First-principles data

Formula & Symmetry & Case & Theory & Energy relative to the unstrained structure [meV/atom] & Mean in-plane stress σ$_∥$ (positive = tensile) [GPa] \\
\hline
tungsten(IV) sulfide & P6$_3$/mmc, hexagonal & +2% biaxial strain parallel to (0001) & r2SCAN+D3(BJ)-ATM & 13.50 & 5.760 \\